Computed values

## an extra Y atom in amorphous Si2N2O, mean over cells' lowest sites
r²SCAN+rVV10 on r²SCAN geometries results
remark: not checked against measurements; a learned potential made the glass; the guest binds to a flaw of the glass in some cells; a charge between them is left out, as it didn't stay on the guest
(3+/+) CTL above the VBM: 0.46 eV

## thermal atomic layer deposition of ruthenium on Ru(10-11) with Ru(C<sub>6</sub>H<sub>6</sub>)(CHD) as precursor and O<sub>2</sub> as co-reactant, doses: 10 Pa for 2 s then 100 Pa for 10 s, with 5 s purges, chd: 1,3-cyclohexadiene
a mean-field microkinetic model on RPBE//rev-vdW-DF2 (worse than guessing on published processes) results
remark: this model missed its lab check; the model has no sink for the precursor's carbon, so any that stays limits growth; saturation is unsure, as dense layers rebuild the surface; no growth of Ru, with solid RuO2 favoured; that may be false, as this functional puts deposition too far uphill
net Ru GPC at 100 °C: 0.00 atoms/nm²
net Ru GPC at 200 °C: 0.00 atoms/nm²

## In-Ga-Zn oxide (amorphous, 1:2:1 metal atomic ratio), O atom (bonded to 1 In and 2 Ga; 3.09 Å from the defect) at an O vacancy (charge +2; the missing O was bonded to 2 In, 1 Ga and 1 Zn; nearest metals Ga at 2.1 Å, In at 2.3 Å, Zn at 2.6 Å, In at 3.1 Å and Zn at 3.3 Å)
DFT-r2SCAN results
remark: such values missed their lab check; a learned potential made the glass
NQCC C_Q for ¹⁷O: 4.47 MHz
electric field gradient asymmetry parameter: 0.08

## gaseous BH2(OH2), name: aquadihydridoboron
binary-encounter-Bethe (BEB) theory on Hartree-Fock orbitals with an ωB97M-V threshold results
remark: this method missed its lab check
peak electron-impact total ionization cross section (TICS): 5.68 Å²

## rutile GeO<sub>2</sub>, migration of the antimony interstitial, path: the lowest for long-range travel, charge +3
DFT-r2SCAN results
remark: a rival form or path lies close; it may have changed its form; not checked against measurements
hopping barrier for (001) biaxial strain of +2%: 2.238 eV

## Pr-substituted m-phase HfO<sub>2</sub> (P21/c) with a Pr cation fraction of 12.5% and a compensating O-vacancy fraction of 3.12%, zero pressure, one Hf<sub>28</sub>Pr<sub>4</sub>O<sub>62</sub> SQS
HSE06 on r²SCAN+rVV10 geometries results
remark: not checked against measurements; the polar phase is strongly distorted
relative energy with respect to the ferroelectric Pca2_1 phase: -32.2 meV per formula unit

## Hf<sub>2</sub>Si<sub>2</sub>O<sub>5</sub>N<sub>2</sub> with an amorphous structure, reaction Hf-O + NH3 → Hf-NH2 + H-O of one molecule with one Hf-O bond, one typical scissile bond (2.33 Å), attack at Hf bearing 5 O and 2 N, leaving-group O attached to 1 Si and 2 Hf at 87° and 108° to the scissile bond
rev-vdW-DF2 on r²SCAN+rVV10 geometries results
remark: barely checked against measurements; a learned potential made the glass; other bonds change too; probably about 0.2 eV too low, to judge by coupled cluster on molecules; the search is unsure in glasses with a metal; includes the molecule's move from another atom, where it may react more easily; the attacked bond doesn't fully break
barrier to reaction from the molecule's energetically most favourable state beside the bond: 1.35 eV

## fluorinated α-Al2O3(0001), with 10.2 F per nm², reaction AlI* + F* + HI(g) → AlI2* + HF(g) at a top Al atom (originally bonded to 3 F and 3 O), in a rebuilt form of the surface, 1.37 nm² cell
HSE06-D3(BJ)//r²SCAN+rVV10 results
remark: not checked against measurements; a state may be metastable; the surface has many rebuilt forms, and lower ones may exist
ligand uptake energy (negative = exothermic): 0.35 eV

## the aqueous cleavage of the Y-O bond of YF2(H2O)-OY(OH)2(H2O) (a cluster model of Y2O3) by H2O2 (keeping its O-O bond), 3 further explicit waters, etchant at 1 mol/L, a path on which the metal first binds the new group
ωB97M-V/SMD//B3LYP-D4 results
remark: this method missed its lab check; the metal has fewer neighbors than in many solids, so may react far more easily than its film; the metal may hold too few waters; ωB97M-V's barriers on metals are below measured ones; forms with a further bridge, which can be much lower, were left out
gas-phase electronic energy component of the Gibbs free energy of activation at 25 °C: 34.7 kJ/mol
implicit solvation term in ΔG‡ (25 °C): -2.7 kJ/mol
ZPE contribution to ΔG‡ at 25 °C: 4.7 kJ/mol
thermal enthalpy component of the free energy barrier at 25 °C: -5.3 kJ/mol
contribution of the entropy of activation to ΔG‡ at 25 °C (−TΔS‡): 12.5 kJ/mol

## MgAl<sub>2</sub>O<sub>4</sub> with an amorphous structure, one H2 molecule
transition-state theory on rev-vdW-DF2 on r²SCAN+rVV10 geometries results
remark: not checked against measurements; a learned potential made the glass; uncertain by an order of magnitude or more; a real film may be far more permeable; in some cells a lower path may be missing
log10 permeability in mol/(m s Pa) at 25 °C (dilute-gas limit, median of 5 cells): -46.5
log10 permeability in mol/(m s Pa) at 200 °C (dilute-gas limit, median of 5 cells): -34.3
log10 permeability in mol/(m s Pa) at 400 °C (dilute-gas limit, median of 5 cells): -28.1

## AlH<sub>2</sub>I* → AlHI* + H* step on a θ-CuAl<sub>2</sub>(101) slab with mixed Al/Cu termination
rev-vdW-DF2 results
breaking Al-H bond distance at the TS: 2.32 Å
modulus of the imaginary harmonic frequency of the transition structure on a rigid slab: 83 1/cm
net atomic Bader charges summed over the adsorbate in the transition state: -0.48 e
ΔZPE‡ (forward): -0.05 eV

## clean monoclinic HfO<sub>2</sub>(-111) surface, Cl atom (in ClOS; bonded to S, and to Hf of the surface) of reacted SOCl2 (split into ClOS (on Hf and O) and Cl (on Hf)), at a coverage of 0.76/nm²
PBEsol ΔSCF on r²SCAN+rVV10 geometries results
remark: not checked against measurements; other products may be lower
E<sub>B</sub>(Cl 2p3/2) − E<sub>B</sub>(Cl 2p3/2, Cl bonded to S in SOCl<sub>2</sub> gas): -2.29 eV